We ran RPBE on r²SCAN geometries on Sc dissolved in Mo₃Al [Pm3̄n, cubic] (rich limits set by the pure elements or spontaneous vacancies, ignoring other compounds) (remark: the same calculation in r2SCAN missed its lab check; this route is in doubt) and found that its equilibrium activation energy of diffusion by Mo vacancies, from its most stable site (Mo-rich) is 6.02 eV and its equilibrium activation energy of diffusion by Mo vacancies, from its most stable site (Al-rich) is 5.72 eV.